Calculated properties

formula	case	method	remark	result
bare, unpassivated (110) NiAl	S atom (bonded to H and C, and to Ni of the surface) of intact adsorbed BuSH, coverage 1.08 × 10¹⁴ cm⁻²	RPBE ΔSCF on r2SCAN+rVV10 geometries	its lab check passed, but had no case like this	core-level S 2p3/2 binding energy (from the Fermi level, calibrated to one measured line) 163.63 eV
CH3N adsorbate on W(110)	-	r2SCAN+rVV10//rev-vdW-DF2	the same calculation in rev-vdW-DF2 missed its lab check	formation energy (against CH4(g), NH3(g) and H2(g)) -0.83 eV
appearance of Br⁺ from gaseous SiBr2I2 under electron impact (co-products: SiBrI2 + 2 e⁻)	-	B2GP-PLYP-D3(BJ)//ωB97X-D3(BJ)	not checked against measurements	thermochemical threshold energy at 0 K 15.26 eV
Ga2O3 in the amorphous state	reaction Ga-O + H2O → Ga-OH + H-O of one molecule with one Ga-O bond, one scissile bond of 1.93 Å selected for a low-lying transition state, with 4 O around the target Ga and 3 Ga around the leaving O, whose other bonds are at 93° and 137° to it	rev-vdW-DF2 on r2SCAN+rVV10 geometries	the same calculation in r2SCAN+rVV10 missed its lab check on reaction energies; a learned potential made the glass; other bonds change too; the search is unsure in glasses with a metal; the molecule falls apart with no barrier	reaction energy (from the free gas and the empty glass, negative if favourable) -0.64 eV
CH3CH(CH3)CH2CH(CH3)CH3 adsorbed on Ru(10-11)	-	optB88-vdW//rev-vdW-DF2	the same calculation in rev-vdW-DF2 missed its lab check on binding energies	harmonic free energy of adsorption at 10 Pa (200 °C) 0.32 eV; harmonic free energy of adsorption at 10 Pa (300 °C) 0.58 eV; harmonic free energy of adsorption at 10 Pa (400 °C) 0.83 eV
isolated Sc⁰–Ga⁰ atom pair	lowest-lying state found, unrestricted orbitals	scalar-relativistic r2SCAN	-	net number of unpaired spins (0.6 Å apart) 4; net number of unpaired spins (0.7 Å apart) 4; net number of unpaired spins (0.8 Å apart) 4; net number of unpaired spins (0.9 Å apart) 4; net number of unpaired spins (1 Å apart) 4; net number of unpaired spins (1.1 Å apart) 0.00
β-Si3N4(0001) with 6.0 NH2 and 6.0 NH per nm²	surface N atom (bonded to 2 Si, and to Hf of the adsorbate; 1.4 Å below the adsorbate-free surface's top heavy atom) beside the adsorbed product of the step Hf-N-H* + WF6 → Hf-N-WF5* + HF (earlier: HfCl4 binds at N-H and loses Cl as HCl, then NH3 replaces the grafted group's Cl with NH2, releasing HCl (three times)), coverage 0.67 per nm²	PBEsol ΔSCF on r2SCAN+rVV10 geometries	its lab check passed, but had no case like this; the product may have lower forms	core-level N 1s binding energy (from the vacuum level of the adsorbate-free surface, calibrated to one measured line) 400.16 eV; core-level N 1s binding-energy shift (relative to the substrate's own line) -0.39 eV
formation of cyclo[CH(Si)CHCHCHCH]* and I* from cyclo[CH(SiI)CHCHCHCH]* on the Si termination of tetragonal MoSi2(112)	-	rev-vdW-DF2	not checked against measurements	reaction energy (each species adsorbed separately) -0.06 eV
the reaction SiBrCl2* → SiBrCl* + Cl* on Si-terminated tetragonal WSi2(112)	-	rev-vdW-DF2	this method missed its lab check	activation barrier from the adsorbed reactant 0.17 eV
dissociation of FeS2 into FeS and S in the gas phase	-	CCSD(T)//ωB97X-D3(BJ)	not checked against measurements; a ground state's spin is unsure	bond dissociation energy at 0 K 2.76 eV
gaseous TiCl(NMe2)2⁻	triplet, anion of: chlorobis(dimethylamido)titanium	ωB97X-D3(BJ)	a ground state's spin is unsure	lowest Hirshfeld spin population on one dimethylamido ligand 0.05; highest Hirshfeld spin population on one dimethylamido ligand 0.09
gas-phase oxygen transfer Rh(acac) + N2O → RhO(acac) + N2	acac: acetylacetonate	ωB97M-V//ωB97X-D3(BJ)	-	Eckart tunneling factor at the highest transition state (100 °C) 1; Eckart tunneling factor at the highest transition state (200 °C) 1; Eckart tunneling factor at the highest transition state (300 °C) 1; Eckart tunneling factor at the highest transition state (400 °C) 1
native copper oxide modeled as Cu2O(100) with 5.6 bridging OH nm⁻²	reaction Zr(NMe2)4 → Zr(NMe2)3* + NMe2* (with further changes of bonds; Zr(NMe2)4 = tetrakis(dimethylamido)zirconium), surface cell area 1.43 nm²	optB88-vdW//r2SCAN+rVV10	r2SCAN+rVV10 missed its lab check on barriers; crowded by its periodic images; includes a rearrangement of the surface; the saddle may be that of another motion	activation barrier (from the adsorbed state) 0.59 eV
a-InGaZnO4 (6.9 OH/nm²)	C atom (in C5HF6O2; bonded to H and 2 C) of reacted hexafluoroacetylacetone (enol) (split into C5HF6O2 (on Ga) and H (on O)), coverage 0.86 × 10¹⁴ cm⁻²	r2SCAN on r2SCAN+rVV10 geometries	one small patch, and a learned potential made the glass; the surface is metastable, as it has a lower form; other products may be lower; less sure, as electrons probably drifted into a level that the hole pulls down	Bader charge of C (with the core hole, counting its charge) -1.22 e; adsorbate's gain of Bader electrons with the core hole (which overstates the charge transfer) 0.17
gas-phase reaction In(acac)3 + NH3 → In(NH2)(acac)2 + Hacac	acac: acetylacetonato	r2SCAN-D4//ωB97M-V	not checked against measurements; the saddle lies below the separated products; the barrier from the reactants' complex may be much higher	activation enthalpy at 298 K (one step, from separated reactants) 77.4 kJ/mol
•O=Al2 center near the interface of a-Al2O3 with single-layer MoS2	at a depth of 1.7 Å in amorphous Al2O3 from interface 1	r2SCAN+rVV10	one site in one model; shallow levels aren't counted	stable charge across the gap of monolayer MoS2 -1 e
gas-phase dissociative ionization e⁻ + Ru(C4H6)(CO) → Ru(CO) + 1,3-C4H6⁺ + 2 e⁻	ligand: butadiene	CCSD(T)//ωB97X-D3(BJ)	not checked against measurements; some of this molecule's thresholds have a large triples correction	thermochemical threshold energy at 0 K 11.80 eV
Ni-terminated (100) surface of δ-phase Ni2Si with adsorbed N atoms (lattice axes b < a < c)	supercell area of 1.05 nm²	r2SCAN+rVV10//rev-vdW-DF2	not checked against measurements; the surface itself rearranges; may be far too high, as forms that rebuild the surface were set aside	mean formation energy per adsorbate (7.6 per nm², against N2(g)) 0.28 eV; mean formation energy per adsorbate (9.6 per nm², against N2(g)) 0.35 eV
aqueous half-reaction [VO2F2]⁻ + H2O + H⁺ + e⁻ ⇌ [VOF2(OH)(H2O)]⁻	-	ωB97M-V/C-PCM//B3LYP-D4 with no outer waters	the same calculation in ωB97M-V/SMD missed its lab check	standard reduction potential vs SHE 0.60 V
gas-phase dissociation allyl → CH2=C=CH2 + H	parent molecule: allyl radical	B2GP-PLYP-D3(BJ)//ωB97X-D3(BJ)	not checked against measurements	bond dissociation energy at 0 K 2.36 eV
the gas-phase dissociation TiCpH2 → TiCpH + H	-	PBE0-D3(BJ)//ωB97X-D3(BJ)	not checked against measurements	bond dissociation energy at 0 K 2.31 eV
SiF(CH3)3* dissociation into SiF(CH3)2* and CH3* on Mo(110)	-	optB88-vdW//rev-vdW-DF2	the same calculation in rev-vdW-DF2 missed its lab check; a lower path, on which other bonds change too, may exist	activation barrier from the adsorbed reactant 1.65 eV; energy of the transition state relative to the gas-phase reactant 1.01 eV
(2×1) Si(100) with Br on every dimer atom, one each	etch step (*Si)SiBr3 + *Si-Br → *Si-*Si + SiBr4(g), where the two that stay were already bonded before the step (SiBr4 leaving, with a neighbour's Br; once the site has reacted with 2 HBr), 1.18 nm² supercell	HSE06-D3(BJ)//r2SCAN+rVV10	not checked against measurements; includes the strain of a crowded layer	reaction energy (to the separated products, at the best site found) 0.98 eV; reaction energy (to the adsorbed products, before desorption) 0.24 eV
extra Mo atom in porous organosilicate glass (SiCOH) with two methyl groups to three Si	in the +2 charge state, mean over the most stable site of each cell	DFT (r2SCAN)	this method missed its lab check; the glass is a bond-switching model	distance from Mo to its nearest atom 2.16 Å